Computed values

r²SCAN+rVV10 run on non-crystalline In₂O₃, reaction In-O + HCl → In-Cl + H-O of one molecule with one In-O bond, at one 2.33 Å bond picked for a low transition state, with the attacked In bonded to 6 O, and the leaving O to 4 In at angles of 105°, 120° and 134° to the bond, in the product (remark: a learned potential made the glass; other bonds change too; the molecule falls apart with no barrier) finished: net atomic charge on the attacked In (Bader) = 1.92 e, partial charge (Bader) on the leaving O = -1.27 e, Bader charge on the Cl atom of the molecule = -0.70 e, Bader charge q(H) of the transferred atom = 0.60 e